Crystal  Space group  Case  Method  Remark  Result
trigonal Ga3PtSc2  No. 156  -  r2SCAN  -  field gradient Vzz (Pt) 10.9 ×10²¹ V/m²; field gradient's asymmetry (Pt) 0.00
trigonal AuPd2Sn2  No. 164  gold-197 Mössbauer spectra  r2SCAN  -  quadrupole splitting (Au) 2.18 mm/s; field gradient Vzz (Au) 20.5 ×10²¹ V/m²; field gradient's asymmetry (Au) 0.00
monoclinic Cr2FeSe4(110) surface  No. 12  terminated by Se over Cr, from the bulk band edges  HSE06  -  surface ionization energy 5.82 eV
triclinic F2MnO  No. 2  -  r2SCAN+U+rVV10  -  magnetic moment 0.00 μB/atom
hexagonal AlCs6S4  No. 186  -  HSE06  -  calculated least direct gap 1.05 eV
hexagonal Ga2LaPt3  No. 191  -  r2SCAN  -  field gradient Vzz (La) 1.77 ×10²¹ V/m²; quadrupole coupling size (La) 8.82 MHz; highest NQR line (La) 1.89 MHz; field gradient Vzz (Pt) 3.71 ×10²¹ V/m²; field gradient's asymmetry (Pt) 0.56
a-Sc2O3/InSb interface  -  -  r2SCAN  a learned potential made the glass; this method failed its lab check  insulator density 3.718 g/cm³; insulator's optical permittivity 4.258
triclinic C28H18N6  No. 2  -  r2SCAN+rVV10 shifted to the HSE06 gap  -  onset of direct absorption at 10 per μm 1.41 eV; direct absorption at 589 nm 38 per μm
Cs3AcF7  Cm  -  r2SCAN shifted to the HSE06 gap  -  direct absorption at 589 nm 27 per μm
Li4Pa3NpSe8  R-3m  -  r2SCAN  -  mean Bader charge (Li) 0.91 e; mean Bader charge (Pa) 1.84 e; mean Bader charge (Np) 1.67 e; mean Bader charge (Se) -1.35 e
monoclinic PuS3  No. 11  -  r2SCAN+rVV10  -  electrons per atom (filled shells, Pu 6d) 2.4; electrons per atom (filled shells, Pu 5f) 5.1; band centre from the valence band top (filled shells, Pu 5f) -1.63 eV; electrons per atom (filled shells, S 3p) 4.2; band centre from the valence band top (filled shells, S 3p) -3.02 eV
rhombohedral BaMg(CO3)2 (barium magnesium carbonate)  No. 167  vanadium at the Mg position  r2SCAN with HSE06 band edges  -  zero phonon line (hole capture at charge 0) 3.33 eV
triclinic Ca4N4Ti  No. 2  p-type transport  r2SCAN with spin–orbit coupling  -  highest power factor over relaxation time (600 K) 17 ×10¹⁰ W/(m K² s); highest power factor over relaxation time (900 K) 20 ×10¹⁰ W/(m K² s)
Cs2EuBr4  I4/mmm  -  r2SCAN with spin–orbit coupling  -  magnetic anisotropy constant 0.13 MJ/m³; magnetic anisotropy energy 0.24 meV per magnetic atom
monoclinic AmBaCrO6Sr  No. 15  -  r2SCAN+U shifted to the HSE06 gap  -  direct absorption at 589 nm 17 per μm
IrTe2/ZnSe(001) interface  -  -  r2SCAN with HSE06 band edges  this method failed its lab check  hole barrier 0.64 eV
half-Heusler MgNiSb  -  neutral Sb-site vacancy (V_Sb), Sb-rich  r2SCAN  ends as Ni on Sb's site beside a vacancy of Ni  formation energy 3.10 eV
CuAlSe2(110) on SiGe(110)  -  -  r2SCAN+rVV10 with HSE06 band edges  not checked against measurements  conduction offset (film less substrate) 0.17 eV
lithiated spinel lithium manganese(III) oxide  -  -  r2SCAN+U shifted to the HSE06 gap  -  onset of direct absorption at 10 per μm 3.87 eV
TiTaNiAu  P4mm  197Au Mössbauer spectrum  r2SCAN  -  quadrupole splitting (Au) -1.79 mm/s; field gradient Vzz (Au) -16.9 ×10²¹ V/m²; field gradient's asymmetry (Au) 0.00
orthorhombic IrRu3  No. 25  iridium-193 Mössbauer spectra  r2SCAN  -  quadrupole splitting (Ir) -0.32 mm/s; field gradient Vzz (Ir) -2.02 ×10²¹ V/m²; field gradient's asymmetry (Ir) 0.49
orthorhombic KF·2H2O  No. 26  K interstitial (K_i), optimal growth conditions for forming the defect  r2SCAN+rVV10 with HSE06 band edges  further charges may be stable  formation energy with Fermi level in mid gap 0.62 eV
K2TiSb2Se6  C2/m  -  r2SCAN+rVV10 shifted to the HSE06 gap  -  direct absorption at 589 nm 17 per μm
monoclinic Au2Cu4Ni3  No. 12  gold-197 Mössbauer spectra  r2SCAN  -  quadrupole splitting (Au) -0.37 mm/s; field gradient Vzz (Au) -3.20 ×10²¹ V/m²; field gradient's asymmetry (Au) 0.75